First-principles data

Task: estimate the DFT (r2SCAN) result for Au7Si in Fm-3m, No. 225.
Answer: volume 17 Å³/atom

Q: What does hybrid DFT (HSE06) give for AuGaPdPt in P4mm, No. 99?
A: The energy of formation is -0.5 eV/atom.

Q: What does DFT (r2SCAN) give for F11La7O5 in C2, No. 5 (remark: doubtful: it includes the strain energy of another functional's geometry)?
A: The energy of formation is -4.3 eV/atom.

Q: What does hybrid DFT (HSE06) give for TiCrB4 in P6/mmm (on the lattice of MnCrB4)?
A: The density of states within about 0.4 eV of the Fermi level is 0.256 states/eV per atom.

Q: What does DFT (r2SCAN) give for AgCdGaSeTe2 in Cc, No. 9 (-1.5% biaxial strain in the (100) plane)?
A: The volume is 30 Å³/atom.

Task: estimate the r²SCAN+rVV10 result for NbSn2S3Se3 in R3.
Answer: energy of formation -0.7 eV/atom

Task: estimate the DFT (r2SCAN) result for ordered MgTe0.25Se0.25S2.5 in P-1, No. 2.
Answer: volume 21 Å³/atom

Q: What does DFT (PBEsol) give for Hf6Zn7 in R-3m, No. 166?
A: The lowest optical phonon at the zone centre (negative if imaginary) is 63.74 cm⁻¹.

Q: What does OFR2 give for Sn9Si7 in P3m1 (remark: doubtful: it includes the strain energy of another functional's geometry)?
A: The energy of formation is 0.2 eV/atom.

Task: estimate the r²SCAN+rVV10 result for AuInNi4 in Cmmm, No. 65.
Answer: density of states within about 0.2 eV of the Fermi level 1.205 states/eV per atom

Q: What does MACE-MPA-0 (machine-learned potential) give for CGe3Pb in Imm2, No. 44?
A: The energy of formation is 0.4 eV/atom.

Task: estimate the DFT (r2SCAN) result for Y6Ir3CoNi2Zn3 in Imm2 (-2.25% uniaxial strain along [001]).
Answer: density of states within about 0.4 eV of the Fermi level 0.631 states/eV per atom